First-principles data

* La2ScRh4As3 (lanthanum scandium rhodium arsenide) (P-4m2, No. 115): r2SCAN absolute value of the nuclear quadrupole coupling constant of scandium 9.43 MHz, highest nuclear quadrupole resonance frequency of scandium 2.02 MHz
* KCuBr2 (potassium copper bromide) (Cmcm, No. 63): r2SCAN+rVV10 absolute value of the nuclear quadrupole coupling constant of copper 8.80 MHz, highest nuclear quadrupole resonance frequency of copper 4.75 MHz
* Li3MnRuO6 (lithium manganese ruthenium oxide) (C2, No. 5): r2SCAN+U absolute value of the nuclear quadrupole coupling constant of ruthenium 38.3 MHz, highest nuclear quadrupole resonance frequency of ruthenium 11.2 MHz
* CaAg6Ge2 (P4/mmm): r2SCAN absolute value of the nuclear quadrupole coupling constant of germanium 26.0 MHz, highest nuclear quadrupole resonance frequency of germanium 4.34 MHz
* La5Ru3Al2 (I213): r2SCAN absolute value of the nuclear quadrupole coupling constant of aluminum 9.23 MHz, highest nuclear quadrupole resonance frequency of aluminum 2.77 MHz
* RbTlThCl6 (rubidium thallium thorium chloride) (P-31c, No. 163): r2SCAN+rVV10 absolute value of the nuclear quadrupole coupling constant of chlorine 6.57 MHz, highest nuclear quadrupole resonance frequency of chlorine 3.48 MHz
* Cu6TaNbS8 (P-4m2): r2SCAN absolute value of the nuclear quadrupole coupling constant of niobium 0.790 MHz, highest nuclear quadrupole resonance frequency of niobium 0.132 MHz
* quadruple perovskite EuCu3Mn4O12: r2SCAN+U absolute value of the nuclear quadrupole coupling constant of manganese 8.85 MHz, highest nuclear quadrupole resonance frequency of manganese 2.63 MHz, oxygen electric field gradient (Vzz) -8.61 ×10²¹ V/m², EFG asymmetry parameter η at the O site 0.84, absolute value of the nuclear quadrupole coupling constant of oxygen 5.33 MHz, highest nuclear quadrupole resonance frequency of oxygen 1.45 MHz
* Sr-Cu-Ga compound Sr2Cu3Ga2 (C2/m, No. 12): r2SCAN absolute value of the nuclear quadrupole coupling constant of gallium 12.4 MHz, highest nuclear quadrupole resonance frequency of gallium 6.55 MHz
* La-Mg-Pt-Au compound La3Mg3PtAu2 (P-62m, No. 189): r2SCAN absolute value of the nuclear quadrupole coupling constant of magnesium 3.90 MHz, highest nuclear quadrupole resonance frequency of magnesium 1.14 MHz
* GdBiF6 (gadolinium bismuth fluoride) (Amm2, No. 38): r2SCAN absolute value of the nuclear quadrupole coupling constant of bismuth 12.7 MHz, highest nuclear quadrupole resonance frequency of bismuth 2.07 MHz
* Ti-Mn-Al compound Ti6MnAl2 (P-62m, No. 189): r2SCAN absolute value of the nuclear quadrupole coupling constant of aluminum 10.9 MHz, highest nuclear quadrupole resonance frequency of aluminum 3.27 MHz
* HfTaNiP (hafnium tantalum nickel phosphide) (P21/m, No. 11): r2SCAN absolute value of the nuclear quadrupole coupling constant of tantalum 614 MHz, highest nuclear quadrupole resonance frequency of tantalum 130 MHz, nickel electric field gradient (Vzz) -1.80 ×10²¹ V/m², EFG asymmetry parameter η at the Ni site 0.84, absolute value of the nuclear quadrupole coupling constant of nickel 7.04 MHz, highest nuclear quadrupole resonance frequency of nickel 3.91 MHz
* Ti4ZnGa5 (P4/m): r2SCAN absolute value of the nuclear quadrupole coupling constant of zinc 15.3 MHz, highest nuclear quadrupole resonance frequency of zinc 4.60 MHz
* Nb5GaAs2 (niobium gallium arsenide) (I4/mcm, No. 140): r2SCAN absolute value of the nuclear quadrupole coupling constant of arsenic 79.5 MHz, highest nuclear quadrupole resonance frequency of arsenic 41.0 MHz
* Ca-Au-Ga-Al compound Ca2Au3GaAl4 (P-4m2, No. 115): r2SCAN absolute value of the nuclear quadrupole coupling constant of gallium 27.1 MHz, highest nuclear quadrupole resonance frequency of gallium 13.6 MHz